Calculated properties

## Co5 Pt2 Rh1 [I4/mmm, No. 139], neutral Co-site vacancy (next to 6 Co, 4 Pt and 2 Rh), relative to the pure elements, supercell of 32 atoms
GGA-PBEsol results
E_f: 1.73 eV

## Ba2 Cr1 Nb1 O6 [Fm-3m, No. 225], neutral O-site vacancy, relative to the pure elements, supercell of 40 atoms
r²SCAN results
remark: not the ground state
E_f: 5.89 eV

## YPdGa2Al4 [P4/mmm], neutral Pd vacancy, 32-atom cell, from the pure elements
MACE-MPA-0 (machine-learned potential) results
E_f: 2.88 eV

## Ag1 Cu4 In1 [F-43m, No. 216], neutral antisite In on the Cu sublattice, relative to the pure elements, supercell of 24 atoms
MACE-MPA-0 (machine-learned potential) results
E_f: 0.40 eV

## Ta2W3Mo3 [Pmm2], neutral O interstitial, 32-atom cell, from the pure elements
r2SCAN+D3(BJ)-ATM results
remark: doubtful: it includes the strain energy of another functional's geometry
E_f: -0.92 eV

## Mo2 Pt1 Rh1 [Pmm2, No. 25], neutral Pt-site vacancy, relative to the pure elements, supercell of 32 atoms
r2SCAN+SOC results
remark: doubtful: it includes the strain energy of another functional's geometry
E_f: 3.70 eV

## As1 Br1 Cd3 Cl2 [Pm, No. 6], neutral Cl-site vacancy (2-fold site), relative to the pure elements, supercell of 28 atoms
HSE results
remark: doubtful: it includes the strain energy of another functional's geometry
E_f: 2.99 eV

## C1 In1 N1 Zr3 [P-3m1, No. 164], neutral antisite Zr on the In sublattice, relative to the pure elements, supercell of 36 atoms
BEEF-vdW results
remark: doubtful: it includes the strain energy of another functional's geometry
E_f: 1.07 eV

## Ga1 Mg3 [R-3m, No. 166], neutral Mg-site vacancy (site 1 of 2), Mg-rich limit, 32-atom supercell
BEEF-vdW results
remark: doubtful: it includes the strain energy of another functional's geometry
E_f: 0.50 eV

## Ag12In6Sn [R-3], neutral In vacancy, 38-atom cell, from the pure elements
SOGGA results
remark: doubtful: it includes the strain energy of another functional's geometry
E_f: 0.78 eV

## ordered Hf0.2Zr0.2Ti0.6N [I4mm, No. 107], neutral Ti-site vacancy (site 1 of 3), relative to the pure elements, supercell of 50 atoms
SG4 results
remark: doubtful: it includes the strain energy of another functional's geometry
E_f: 2.85 eV

## Ir1 La1 Zn11 [P-1, No. 2], neutral Zn-site vacancy (next to 1 Ir, 1 La and 12 Zn), relative to the pure elements, supercell of 26 atoms
SevenNet-l3i5 (machine-learned potential) results
E_f: 0.69 eV